Computed values

Compound  Symmetry  System  Theory  Result
Ca₂ZnP₂  Cmc2₁, orthorhombic  electrons in the conduction band  HSE06 + spin-orbit coupling  S (600 K, doping 1e+18 cm⁻³) -503 uV/K; S (600 K, doping 1e+19 cm⁻³) -308 uV/K; S (600 K, doping 1e+20 cm⁻³) -136 uV/K; S (600 K, doping 1e+21 cm⁻³) -68 uV/K
SrTiTeO6  P312  electrons  HSE06 + spin-orbit coupling  S (900 K, doping 1e+18 cm⁻³) -648 uV/K; S (900 K, doping 1e+19 cm⁻³) -450 uV/K; S (900 K, doping 1e+20 cm⁻³) -257 uV/K; S (900 K, doping 1e+21 cm⁻³) -92 uV/K